DFT results

1. In₅Ga₃As₈ in No. 6: HSE06 (remark: doubtful: it includes the strain energy of another functional's geometry) E − E(Pmm2 order, 38% unlike pairs) 4.261 meV per atom